Computed values

Q: What does DFT-r2SCAN give for Y4IrAg3 in R-3m?
A: The G is 30.7 GPa, the Young modulus is 82.2 GPa, the Poisson ratio (ν) is 0.34, the mass density is 7.96 g/cc, the bulk modulus under hydrostatic loading is 84.3 GPa and the universal anisotropy factor AU is 0.07.